| Formula | Space group | Case | Functional | Remark | (+/0) thermodynamic transition level above the valence band edge [eV] | (+/0) thermodynamic transition level below the conduction band edge [eV] |
|---|---|---|---|---|---|---|
| triclinic BiZn2VO6 | P-1, No. 2 | Al replacing Zn (Al_{Zn}), site multiplicity 2, Wyckoff letter i, coordinates 0.28, 0.91, 0.59 | r2SCAN with HSE06 band edges | further charges may be stable | 3.14 | 0.91 |